Q: What does rev-vdW-DF2 give for gaseous In2(C7H16NO)2(tBu)4 (C7H16NO has SMILES CC(C)(C)NCCC[O-]) (from the crystal with space group C2/c, 4 formula units per primitive cell, hypothetical packing copied from the Ga analogue, an ordered model of a disordered crystal)?
A: The dipole moment is 1.49 D, the mean In-O bond length is 2.203 Å and the mean In-C bond length is 2.232 Å.

Task: estimate the ωB97X-D3(BJ) result for gaseous RhClI2 (remark: a ground state's spin is unsure).
Answer: dipole moment 2.08 D

Task: estimate the rev-vdW-DF2 result for gaseous Ta(hmds)(CH2tBu)2(C3H9NSi) (CH2tBu has SMILES CC(C)(C)[CH2-], C3H9NSi has SMILES C[Si](C)(C)[N-2]) (from the crystal with space group P-1, 4 formula units per primitive cell).
Answer: dipole moment 2.01 D, mean Ta-N bond length 1.897 Å and mean Ta-C bond length 2.175 Å

Task: estimate the ωB97M-V without VV10//ωB97X-D3(BJ) result for gaseous WCl5(py) (name: pentachloro(pyridine)tungsten).
Answer: dipole moment 7.56 D

Q: What does rev-vdW-DF2 give for gaseous MgC18H42Si4, the monomer of Mg2(C9H21Si2)4 (C9H21Si2 has SMILES C[Si](C)(C)C=C[CH-][Si](C)(C)C) (corresponding to the crystal of space group P21 with a primitive cell of 2 formula units)?
A: The dipole moment is 0.63 D.

Task: estimate the ωB97X-D3(BJ) result for gaseous RuO(CH3N(CH3)NH)F3 (remark: spin-contaminated).
Answer: dipole moment 10.16 D

Task: estimate the ωB97X-D3(BJ) result for gaseous RhH(EtCp)(SH)(CO).
Answer: dipole moment 4.18 D

Task: estimate the ωB97X-D3(BJ) result for gaseous Ti(N(CH3)2)2(C2H5)Cl.
Answer: dipole moment 3.54 D